Task: estimate the r²SCAN+rVV10 result for the band of the twist of CH2 bonded to C and Si (mixed with the rock of CH3 bonded to C; the higher in wavenumber of 2 such; one mode per cell) at the reacting site after the step O-H* + Si(nPr)Cl3 → O-Si(nPr)Cl2* + HCl on α-cristobalite SiO2(101) with 4.9 single silanols per nm² (1.6 nm² cell) (remark: the product may have lower forms).
Answer: portion of the band attributable to the stated motion 37 %